Calculated properties

* La-Fe-Sn compound LaFeSn3 [I4mm, tetragonal], Ni incorporated on the Fe sublattice, 1/5 substitution: HSE06 substitution energy -2.5 eV
* ordered In0.375Al0.625P [R3m, rhombohedral], Sb incorporated on the P sublattice (site 1 of 8), 1/24 substitution: mBEEF (remark: doubtful: it includes the strain energy of another functional's geometry) substitution energy 1.3 eV
* In-Bi compound InBi [P-6m2, hexagonal], Hg incorporated on the In sublattice, 1/18 substitution: SCAN+rVV10 (remark: doubtful: it includes the strain energy of another functional's geometry) substitution energy -0.4 eV
* Ta-W-Ru compound Ta2W2Ru [I4/mmm, tetragonal], Fe incorporated on the Ru sublattice, 1/5 substitution: PBEsol substitution energy 0.3 eV
* RhCoCu2Al6 [P3m1], Fe substituting for Al (next to 6 Al, 1 Co, 1 Cu and 3 Rh), 1 in 18: PBEsol substitution energy 2.0 eV
* Pt-Ni compound PtNi3 [P63/mmc, hexagonal], Co incorporated on the Ni sublattice, 1/18 substitution: r2SCAN substitution energy 0.0 eV
* ordered Ga0.6Al0.4P0.8Sb0.2 [Cm, monoclinic], Sn incorporated on the Al sublattice (next to 4 P), 1/6 substitution: PBEsol substitution energy 1.9 eV
* Ruddlesden-Popper Sr2TiO4 [I4/mmm], Cd substituting for Sr, 1 in 10: PBEsol substitution energy 4.7 eV
* Ti4CP2N [P-3m1, trigonal], Sb incorporated on the P sublattice, 1/8 substitution: r2SCAN substitution energy 2.4 eV
* hexagonal CrSi2, Re incorporated on the Si sublattice, 1/18 substitution: r2SCAN+SOC (remark: doubtful: it includes the strain energy of another functional's geometry) substitution energy 3.0 eV
* HfGeO4 [I41/a, tetragonal], Ir incorporated on the Hf sublattice, 1/10 substitution: HSE06 (remark: doubtful: two programs disagree under PBEsol) substitution energy 11.5 eV
* NbFe4Rh [F-43m], Hf substituting for Nb, 1 in 4: HSE06 (remark: doubtful) substitution energy -1.0 eV